wurtzite AlN, uniaxial strain ∥ [0001]: -2% by DFT (PBE) → mean strain normal to the load axis 0.420 %
Pt7PdGeSi7 (Pm) by SevenNet-0 (machine-learned potential) → compression modulus 139 GPa